First-principles data

- orthorhombic RaTiS3 (C2221): r²SCAN+rVV10 calculated minimum direct band gap 0.12 eV
- monoclinic Ca5(BO3)3F (Cm): DFT-r2SCAN high-frequency dielectric constant ε∞ (r2SCAN) 2.79
- trigonal PbCuIO6 (P312): DFT-r2SCAN net magnetic moment μ 0.00 Bohr magnetons per atom
- rhombohedral AlMo3O6 (R-3): r²SCAN+U max. atomic moment 1.72 μB, magnetic polarization J 0.00 T
- hexagonal Ca3GeO5 (P63mc): DFT-r2SCAN formation enthalpy -2.87 eV/atom
- TaCoP (Pnma): DFT-r2SCAN magnetisation μ_0M computed with the r²SCAN functional 0.23 T, theoretical limit of the maximum energy product (self-consistent r2SCAN) 11 kJ/m³
- monoclinic Na3NCl6 (C2/m): DFT-r2SCAN net magnetic moment μ 0.00 Bohr magnetons per atom
- monoclinic Sb4O5Br2 (P21/c): r²SCAN+rVV10 net magnetic moment μ 0.00 Bohr magnetons per atom